Calculations on a 2D form of SnO₂ with DFT (LDA) yield an ionization potential (IP) of 8.67 eV.
With PBE+D3(BJ), we obtain for AuI (space group P4₂/ncm, tetragonal) (+3% biaxial strain in the (001) plane) a unit-cell edge length a of 4.398 angstrom, a length of lattice vector c of 13.34 angstrom, a mass density of 8.337 g/cm³, an average nearest-neighbor distance of 2.621 angstrom, a minimum distance from Au to its nearest neighbors of 2.621 angstrom and a maximum distance from Au to its first-shell neighbors of 2.621 angstrom. Experiment gives unstrained AuI (AuI type, tetragonal, P42/ncm) a = 4.36 Å. Experiment gives unstrained AuI (tetragonal, P42/ncm) a density of 8.25 g/cm³.
With PBE+D3(BJ), we obtain for La₄BiSb₃ (space group Pm3̄m, cubic) an atomic volume of 34.3 Å3/atom.
Calculations on CsPt₂Se₃ (space group R3̄m, rhombohedral) (+2% biaxial strain in the (10-10) plane) with DFT (LDA) yield an average electron effective mass of 0.35 m0.
Calculations on ordered Zn₀.₂₅Mg₀.₇₅ (space group P6₃/mmc, hexagonal) with DFT (LDA) yield an atomic volume of 18.4 Å3/atom.
With DFT-PBE, we obtain for A15 V₃Co an atomic volume of 12.5 Å3/atom.
Calculations on ordered InTe₀.₂₅Se₀.₂₅S₀.₅ (space group P3m1, trigonal) with PBE+D3(BJ) yield a unit-cell edge length a of 4.031 angstrom, a length of lattice vector c of 16.50 angstrom, a mass density of 5.220 g/cm³ and an average nearest-neighbor distance of 2.649 angstrom.
Calculations on ordered Mg₀.₅Zn₀.₅TiO₃ (space group Cm, monoclinic) with MACE-MPA-0 (machine-learned potential) yield an atomic volume of 12.0 Å3/atom.
Calculations on KLaZr2O6 (space group Amm2) with DFT-PBEsol yield a mass density of 5.409 g/cm³, an average nearest-neighbor distance of 2.178 angstrom, a unit-cell edge length a of 8.301 angstrom, a lattice parameter b of 5.787 angstrom, a length of lattice vector c of 5.834 angstrom and an average distance from the La site to the atoms in its nearest-neighbour shell of 2.510 angstrom.
With DFT-PBEsol, we obtain for a 2D form of AlNbAs₂Br₂ (-1.6% biaxial strain in its plane) a ΔE vs. the undeformed cell of 3.237 meV atom⁻¹ and a mean normal membrane stress (tension positive) of -0.790 N/m.
Calculations on Ta₆CN₂ (space group C2/m, monoclinic) with PET-OMat-S (machine-learned potential) yield an atomic volume of 13.7 Å3/atom.
Calculations on rutile TeO₂ with SevenNet-l3i5 (machine-learned potential) yield an E_form of -0.81 eV per atom. In the lab, TeO2 (P41212) shows a formation enthalpy of -77.1 kcal/mol, or -1.11 eV/atom (298 K).